DFT results

At the r2SCAN on r2SCAN+rVV10 geometries level, a vacuum-separated Hf0.5Zr0.5O2 (110) slab containing 6 cation planes and constructed from the tetragonal structure (space group P42/nmc) (indexed on a 3.6 × 3.6 × 5.2 Å cell, Hf and Zr in alternate planes, with 1 × (O added as a peroxide) on each face per 26 Å² cell) (remark: not checked against measurements; the bare film is only metastable; it may have no barrier to the lower form; only metastable) shows an energy change from the bare film (per O added as a peroxide, taking up O2, negative if favorable) of -0.133 eV.
At the one-shot HSE06 on r2SCAN+rVV10 orbitals and geometries level, a substrate-free HfO2 film with a thickness of 6 cation layers, cut parallel to the (010) plane of the polar Pca21 crystal (polar axis c, with 4 H2O taken up on each face per 26 Å² cell) (remark: the same calculation in r2SCAN+rVV10 missed its lab check; the bare film is only metastable) shows an energy change from the bare film (per H2O taken up, negative if favorable) of -1.067 eV.